1. orthorhombic calcium fluoride, (010)-oriented surface, 3.6 Å film: PBE E_vac − E_CBM 1.63 eV